Simulation summary

[PBEsol ΔSCF on r2SCAN+rVV10 geometries] bare GaAs(110), surface As atom (bonded to 3 Ga, and to Al of the adsorbate; 0.2 Å below the adsorbate-free surface's top heavy atom) beside intact adsorbed AlEt3, coverage 0.74 per nm² (remark: its lab check passed, but had no case like this; partly dissociated, with a bond stretched by over 18%; its calibration, in a metal, may not carry over): As 3d5/2 core ionization energy (relative to the vacuum level of the surface with no adsorbate, calibrated using one experimental peak) = 45.96 eV
[PBEsol ΔSCF on r2SCAN+rVV10 geometries] pristine In0.5Ga0.5As (110) facet, surface As atom (bonded to 2 Ga and In, and to F of the adsorbate; 0.7 Å below the adsorbate-free surface's top heavy atom) beside reacted SF6 (split into F3S (with no bond to the surface), F (on In), F (on As) and F (on Ga)), adsorbate coverage of 0.69 per nm² (remark: its lab check passed, but had no case like this; the alloy is an ordered stand-in; its calibration, in a metal, may not carry over; other products may be lower): As 3d5/2 core ionization energy (relative to the vacuum level of the surface with no adsorbate, calibrated using one experimental peak) = 46.77 eV
[r2SCAN ΔSCF on r2SCAN+rVV10 geometries] pristine InAs (110) facet, surface As atom (bonded to 3 In, and to Si of the adsorbate; 0.3 Å below the adsorbate-free surface's top heavy atom) beside the adsorbed product of the step SiMe3(NMe2) → SiMe3* + NMe2*, adsorbate coverage of 0.64 per nm² (remark: its lab check passed, but had no case like this; its calibration, in a metal, may not carry over; the product may have lower forms): As 3d5/2 core ionization energy (relative to the vacuum level of the surface with no adsorbate, calibrated using one experimental peak) = 45.54 eV